Calculated properties

- non-crystalline In-Zn oxide of metal composition In:Zn = 2:1, In atom (bonded to 6 O; 3.66 Å from the defect) at an O vacancy (charge +2; the missing O was bonded to 2 In and 2 Zn; nearest metals Zn at 2.1 Å, In at 2.4 Å, Zn at 2.5 Å, In at 2.7 Å and In at 3.2 Å): r2SCAN meta-GGA (remark: not checked against measurements; a learned potential made the glass; without the cell's charged background, about 0.2 eV higher per unit of positive charge; with the core hole its sign may differ) initial-state In 1s core-level shift (CLS) from the mean In binding energy in the defect-free film 0.24 eV, initial-state contribution to the In 1s binding energy shift, referenced to the same atom with no defect present 0.29 eV
- zinc-blende cadmium telluride, Re at the Cd position (Re_{Cd}): HSE06 hybrid DFT (remark: a charge may not be stable; a further charge may be stable) highest stable charge state 2 e
- the aqueous cleavage of the Ti-N bond of TiF3-NH2 (a cluster model of the oxidised surface of a nitride of Ti) by HF2⁻, 3 further explicit waters, etchant at 1 mol/L, a path on which the metal first binds the new group: LC-ωPBE-D3(BJ)/SMD//B3LYP-D4 (remark: this method missed its lab check; includes the metal's uptake of water; the metal may hold too few waters) Gibbs free energy of the reactant complex relative to the separated reactants at 25 °C -94.2 kJ/mol, ΔG of TS1 for Ti-F bond formation at 25 °C with respect to the separate reactants -58.5 kJ/mol, intermediate free energy referenced to the free reactants (bond not yet broken, entering group other than water bonded to the metal, 25 °C) -118.6 kJ/mol, G(TS2) − G(separated reactants) for the Ti–N bond-breaking step at 25 °C -67.8 kJ/mol, G(product complex) − G(separated reactants) at 25 °C -144.6 kJ/mol
- rutile titanium dioxide (P4_2/mnm), Re at the Ti position (Re_{Ti}), charge 0, spin 3/2, about D2h symmetry, nucleus: O with 3 Ti at 1.94 to 1.99 Å, 5.45 Å from the atom with the most spin, mean of 4 alike: HSE06 hybrid DFT isotropic ¹⁷O HFCC -0.49 MHz, anisotropic ¹⁷O hyperfine coupling constant b (A∥ = a + 2b) -0.05 MHz, nuclear quadrupole coupling constant of ¹⁷O 1.64 MHz, ηQ 0.85, N↑ − N↓ in the atom's Voronoi cell 0.000 electrons, PAW-sphere p spin population of the atom -0.001 electrons